formula, space group, case, functional, remark, result
TaV2Co5, I4/mmm, "(100) surface, 5.4 Å film", GGA-PBEsol, -, mean nearest-neighbour (NN) spacing 2.368 angstrom; slab thickness between the outermost nuclei 3.781 angstrom; min. internuclear distance 2.309 angstrom
Na₄MoN₂O₂, P1̄, -, HSE06 hybrid DFT, -, cell parameter a 5.850 angstrom; unit cell dimension b 5.884 angstrom; cell parameter along the c axis 8.877 angstrom; density ρ 3.042 g/cm³; mean nearest-neighbour (NN) spacing 2.066 angstrom; avg. NN distance (O) 1.869 angstrom
Mn₂FeMoO₆, R3, "point defect Cl_O (site 1 of 2), 1 in 24", r2SCAN meta-GGA, "doubtful: the cells may differ in a second way, such as a distortion that only some of them made, so their differences needn't come from the stated change", net spin magnetic moment per cell 43 μ_B
Sc₂PAs, R3̄m, "point defect Sb_P, 1 in 13", r2SCAN meta-GGA, -, cell parameter a 3.833 angstrom; cell parameter along the c axis 18.76 angstrom; mean dopant-site bond length (CN = 6) 2.823 angstrom; ΔV_atom/V_atom 1.257 %
SrCuBiSe3, P-1, -, r2SCAN meta-GGA, -, cell parameter a 4.129 angstrom; unit cell dimension b 8.775 angstrom; cell parameter along the c axis 9.021 angstrom
InSiTe3, P-31m, "sheet, 2 layers", r²SCAN+D4, -, VBM depth below vacuum 5.41 eV
TaMoSe₄, -, 2D sheet, HSE06 hybrid DFT, -, electron affinity 5.19 eV
HfZrMoSi₂, Cmmm, -, r2SCAN meta-GGA, -, density ρ 8.311 g/cm³; mean nearest-neighbour (NN) spacing 2.552 angstrom; cell parameter a 9.440 angstrom; unit cell dimension b 9.464 angstrom; cell parameter along the c axis 3.773 angstrom; mean interatomic distance between hafnium and its 6 nearest neighbouring atoms 2.734 angstrom